First-principles data

Y3Sc4N7 (space group Cm) | LAK | theoretical band gap 0.68 eV
ordered Mg0.5Zn0.5Si0.5Ge0.5O3 (space group R3) | PBEsol | average electron effective mass 0.31 m_e